DFT results

formula	case	method	remark	result
bare cubic TaN(100), distorted	reaction Si(nPr)(OMe)3 → C6H15O3Si* + H* (by C-H scission, on the surface's metal atoms; Si(nPr)(OMe)3 = trimethoxy(propyl)silane), 1.54 nm² of surface per supercell	rev-vdW-DF2//r2SCAN+rVV10	not checked against measurements; a structure isn't fully relaxed; its electronic state is in doubt; the ideal slab's distortion is peculiar to this cell	reaction energy with the products still adsorbed, referenced to the separated reactants -2.99 eV
clean tungsten (110) surface	reaction Hf(NMe2)4 → Hf(NMe2)3* + NMe2* (Hf(NMe2)4 = tetrakis(dimethylamido)hafnium) at a full inhibitor layer of (dimethylamino)dimethyl(octyl)silane (bound by SiMe2(nOct)(NMe2) → SiC11H26N* + CH3*; 1.3 per nm²), 1.48 nm² of surface per supercell	optB88-vdW//r2SCAN+rVV10	not checked against measurements; a product has no bond to the surface, and might desorb; includes a rearrangement of the surface; the inhibitors move aside, over an unknown barrier	reaction energy with the products still adsorbed, referenced to the separated reactants -0.47 eV
amorphous MoO3 with 4.1 OH per nm² (a model of molybdenum's native oxide)	reaction O-H* + Ru(tmm)(CO)3 → O-Ru(CO)3(tmm·H)* (Ru(tmm)(CO)3 = tricarbonyl(trimethylenemethane)ruthenium) at a full inhibitor layer of ethanol (bound by EtOH + OH* → C2H5O* + H2O; 3.4 per nm²), 1.46 nm² cell	rev-vdW-DF2//r2SCAN+rVV10	not checked against measurements; one patch of a glass that a learned potential made	reaction energy with the products still adsorbed, referenced to the separated reactants -0.90 eV
TiN(111), with a full layer of O in the places of the next N, and H on one O in three	reaction Mo(PhEt)2 → Mo(PhEt)* + PhEt (Mo(PhEt)2 = bis(ethylbenzene)molybdenum), 1.62 nm² cell	RPBE//r2SCAN+rVV10	not checked against measurements	ΔE_rxn (separated reactants → separated products) 0.94 eV
disordered RuO2 layer on Ru(0001), with 3.8 OH per nm² (a model of ruthenium's native oxide)	reaction Ru(EtCp)2 → C14H17Ru* + H* (by C-H scission; Ru(EtCp)2 = bis(ethylcyclopentadienyl)ruthenium), 1.57 nm² cell	r2SCAN+rVV10	not checked against measurements; one patch of a glass that a learned potential made	reaction energy with the products still adsorbed, referenced to the separated reactants -1.95 eV
a-HfO2 (F coverage: 6.7 nm⁻²)	reaction Ru(dmbd)(CO)3 → Ru(dmbd)(CO)2* + CO (Ru(dmbd)(CO)3 = tricarbonyl(2,3-dimethylbutadiene)ruthenium), 1.19 nm² of surface per supercell	HSE06-D3(BJ)//r2SCAN+rVV10	not checked against measurements; one patch of a glass that a learned potential made; the slab has a lower form	reaction energy with the products still adsorbed, referenced to the separated reactants -0.26 eV; ΔE_rxn (separated reactants → separated products) 0.22 eV; desorption energy E_des of the gas-phase product 0.48 eV
methylated amorphous SiO2 with 2.8 × 10¹⁴ Si-CH3/cm² and 1.4 × 10¹⁴ OH/cm² (SiOCH model)	reaction CCTBA → Co2(CO)5(C6H10)* + CO (CCTBA = dicobalt hexacarbonyl tert-butylacetylene), 1.45 nm² of surface per supercell	rev-vdW-DF2//r2SCAN+rVV10	not checked against measurements; one patch of a glass that a learned potential made; the slab may have a lower form	ΔE_rxn (separated reactants → separated products) 0.95 eV
Si(100)(2×1) saturated with one NH2/H pair per dimer (all NH2 on one side of the row)	reaction Si-H* + Ru(dmbd)(CO)3 → Si-Ru(CO)3(dmbd·H)* (Ru(dmbd)(CO)3 = tricarbonyl(2,3-dimethylbutadiene)ruthenium), 1.18 nm² of surface per supercell	HSE06-D3(BJ)//r2SCAN+rVV10	not checked against measurements	reaction energy with the products still adsorbed, referenced to the separated reactants -0.33 eV
amorphous InGaZnO4 with 6.9×10¹⁴ OH/cm²	reaction O-H* + Ru(tmm)(CO)3 → O-Ru(CO)3(tmm·H)* (Ru(tmm)(CO)3 = tricarbonyl(trimethylenemethane)ruthenium) at a full inhibitor layer of aniline (bound by aniline + OH* → C6H6N* + H2O; 4.3 per nm²), less one molecule per cell,, 1.16 nm² of surface per supercell	rev-vdW-DF2//r2SCAN+rVV10	not checked against measurements; one patch of a glass that a learned potential made; other bonds change too; the slab has a lower form	reaction energy with the products still adsorbed, referenced to the separated reactants 0.50 eV
Si0.5Ge0.5(100), with OH on each dimer's Si and H on its Ge, on alternate sides of the row	reaction O-H* + Ru(tmm)(CO)3 → O-Ru(CO)3(tmm·H)* (Ru(tmm)(CO)3 = tricarbonyl(trimethylenemethane)ruthenium), 1.22 nm² cell	rev-vdW-DF2//r2SCAN+rVV10	not checked against measurements; one random arrangement of the alloy	reaction energy with the products still adsorbed, referenced to the separated reactants -0.55 eV
clean ruthenium (0001) surface	reaction NiCp2 → C10H9Ni* + H* (by C-H scission; NiCp2 = bis(cyclopentadienyl)nickel) at a full inhibitor layer of aniline (bound by aniline → C6H6N* + ½ H2; 1.9 per nm²), less one molecule per cell,, 1.57 nm² of surface per supercell	r2SCAN+rVV10	not checked against measurements	reaction energy with the products still adsorbed, referenced to the separated reactants -3.61 eV
W native oxide, modeled as a-WO3 with 4.1 OH/nm²	reaction C4H10O3P* + H2 → BuPO3H2 + H* at a full inhibitor layer of butylphosphonic acid (bound by BuPO3H2 + OH* → PC4H10O3* + H2O; 1.4 per nm²), 1.46 nm² of surface per supercell	ωB97M-V//r2SCAN+rVV10	r2SCAN+rVV10 missed its lab check on layers' densities and losses; one patch of a glass that a learned potential made	reaction energy with the products still adsorbed, referenced to the separated reactants 1.05 eV
amorphous Al2O3 at 7.2 OH·nm⁻² bearing the O-Mo(PhEt)(PhEt·H)* species left when Mo(PhEt)2 reacts with O-H* and the H goes onto one ethylbenzene ring	reaction Mo(PhEt)(PhEt·H)* + H2 → MoH(PhEt)* + PhEt·H2, 2.22 nm² of surface per supercell	HSE06-D3(BJ)//r2SCAN+rVV10	not checked against measurements; one patch of a glass that a learned potential made; the slab has a lower form	reaction energy with the products still adsorbed, referenced to the separated reactants 0.63 eV; ΔE_rxn (separated reactants → separated products) 1.77 eV; desorption energy E_des of the gas-phase product 1.15 eV
0.50 ML O/Mo(110) in the (2×1) phase (3-fold hollow sites)	reaction HfCp(NMe2)3 → Hf(C5H5)(NMe2)2* + NMe2* (HfCp(NMe2)3 = (cyclopentadienyl)tris(dimethylamido)hafnium), 1.12 nm² of surface per supercell	optB88-vdW//r2SCAN+rVV10	not checked against measurements	energy of the adsorbed products relative to the separated reactants, with surface annealing -2.47 eV
hydroxylated hexagonal La2O3(0001) (10.0 OH/nm²)	reaction [C6H6N]* + Ru(EtCp)2 → EtCp* + [C6H6N]Ru(EtCp) (Ru(EtCp)2 = bis(ethylcyclopentadienyl)ruthenium) at a full inhibitor layer of aniline (bound by aniline + OH* → C6H6N* + H2O; 3.3 per nm²), less one molecule per cell,, 1.20 nm² of surface per supercell	HSE06-D3(BJ)//r2SCAN+rVV10	not checked against measurements; the slab has a lower form; the surface has many forms, and lower ones may exist	ΔE_rxn (separated reactants → separated products) 2.92 eV
clean platinum (111) surface	reaction [C2H3O2]* + Ru(tmm)(CO)3 → [C2H3O2]Ru(tmm)(CO)2* + CO (Ru(tmm)(CO)3 = tricarbonyl(trimethylenemethane)ruthenium) at a full inhibitor layer of acetic acid (bound by AcOH → C2H3O2* + ½ H2; 7.2 per nm²), 1.67 nm² of surface per supercell	optB88-vdW//r2SCAN+rVV10	not checked against measurements	reaction energy with the products still adsorbed, referenced to the separated reactants 0.93 eV; ΔE_rxn (separated reactants → separated products) 0.95 eV
β-Si3N4(0001) with 6.0 OH and 6.0 NH per nm², carrying the product of O-H* + Mo(C6H6)2 → O-Mo(C6H6)(C6H6·H)*	reaction Mo(C6H6)(C6H6·H)* + H2 → MoH(C6H6)(C6H6·H)* + H* (with that H on an atom that held the fragment), 1.50 nm² of surface per supercell	HSE06-D3(BJ)//r2SCAN+rVV10	not checked against measurements; a product has no bond to the surface, and might desorb; other bonds change too; the slab has a lower form	reaction energy with the products still adsorbed, referenced to the separated reactants -0.61 eV
wurtzite CoO(0001) with 5.7 bridging OH per nm² (a model of native cobalt oxide)	reaction O-H* + Hf(NMe2)4 → O-Hf(NMe2)3* + HNMe2 (Hf(NMe2)4 = tetrakis(dimethylamido)hafnium) at a full inhibitor layer of butylphosphonic acid (bound by BuPO3H2 → PC4H10O3* + H*; 2.8 per nm²), less one molecule per cell,, 1.40 nm² of surface per supercell	HSE06-D3(BJ)//r2SCAN+rVV10	not checked against measurements; a product has no bond to the surface, and might desorb	reaction energy with the products still adsorbed, referenced to the separated reactants -1.78 eV; ΔE_rxn (separated reactants → separated products) -1.28 eV
bare Cu(111)	reaction AlHMe2 → AlHMe* + Me* (AlHMe2 = hydridodimethylaluminium) at a full inhibitor layer of aniline (bound by aniline → C6H6N* + ½ H2; 5.4 per nm²), 1.48 nm² cell	optB88-vdW//r2SCAN+rVV10	not checked against measurements; includes a rearrangement of the surface; other bonds change too; the inhibitors move aside, over an unknown barrier	reaction energy with the products still adsorbed, referenced to the separated reactants -0.43 eV
clean cobalt (0001) surface	reaction C2H3O2* + H2 → AcOH + H* at a full inhibitor layer of acetic acid (bound by AcOH → C2H3O2* + ½ H2; 6.8 per nm²), 1.47 nm² of surface per supercell	rev-vdW-DF2//r2SCAN+rVV10	r2SCAN+rVV10 missed its lab check on layers' densities and losses; other bonds change too	ΔE_rxn (separated reactants → separated products) 0.28 eV; desorption energy E_des of the gas-phase product 0.46 eV
Cu2O(100) with 5.6 bridging OH per nm² (a model of copper's native oxide)	reaction O-H* + MoO2(acac)2 → O-MoO(OH)(acac)2* (MoO2(acac)2 = bis(acetylacetonato)dioxomolybdenum), 1.43 nm² cell	r2SCAN+rVV10	not checked against measurements	energy of the adsorbed products relative to the separated reactants, with surface annealing -1.53 eV